First-principles data

[DFT (LDA)] Pt-Co-Sn compound PtCoSn in C2/m: computed electronic band gap = 0.00 eV
[r2SCAN+D3(BJ)] AsS in C2/c, at 4.5 GPa: lattice constant a = 9.393 angstrom, cell length b = 8.602 angstrom, cell length c = 8.520 angstrom, mass per unit volume = 4.250 g/cm3, avg. NN distance rNN = 2.227 angstrom, shortest As–X distance (X any atom) = 2.220 angstrom; vs measured: AsS (pararealgar, P21/c) at ambient pressure: density = 3.5 g/cm³ (from X-ray cell)
[DFT-PBEsol] Fe-Co-Pd-Ni compound Fe4CoPd2Ni in I4/mmm, +1.2% biaxial strain in the (001) plane: strain perpendicular to the (001) plane = -1.396 %
[rev-vdW-DF2] TiSn2S3Se3 in R3, -2% uniaxial strain along [11-20]: elastic strain energy = 2.596 meV atom⁻¹, uniaxial stress σ (positive in tension) = -1.599 GPa
[DFT-r2SCAN] Pb2Mg2SSe3 in P3m1: electron effective mass m* = 0.47 m₀
[PBEsol+D3(BJ)] Na3SbTe4 in I-43m: V/N = 28.1 Å3/atom
[PBEsol+D3(BJ)] strontium aluminum oxide (Sr3Al2O6) in I4/mmm, -1.2% biaxial strain in the (100) plane: electron effective mass m* = 0.56 m₀
[DFT-r2SCAN] lithium bismuth niobium oxide (LiBi2NbO6) in R3, R3 order with 71% unlike pairs (remark: doubtful: a label or description may not fit the structure that was computed): V/N = 13.3 Å3/atom
[DFT-PBEsol] Nb9AsO25 in P4/n: harmonic mean of the directional hole effective masses = 3.867 m₀
[DFT-r2SCAN] cobalt nickel selenide (CoNi3Se4) in P-43m: lowest optical phonon frequency at Γ (imaginary shown as negative) = 87.40 1/cm
[DFT (LDA)] vanadium tantalum silicide (VTaSi) in I4/mmm: mean density of states in a window of roughly ±0.2 eV centred on EF = 0.896 states/eV per atom
[HSE06+D3(BJ)] C16H4F10N4 in P-1, at 4 GPa (remark: doubtful): harmonic mean of the directional hole effective masses = 3.123 m₀